Simulation summary

| formula | functional | remark | minimum bond length from adsorbed-species silicon to surface cobalt [Å] | minimum Si-Si bond length between adsorbate and surface [Å] | minimum bond length from adsorbed-species iodine to surface cobalt [Å] | r(Si–I) within the adsorbate [Å] |
|---|---|---|---|---|---|---|
| SiI on the Co/Si-terminated (100) surface of CoSi | rev-vdW-DF2 | some starts fell apart, so it may be short-lived | 2.35 | 2.52 | 2.57 | 2.90 |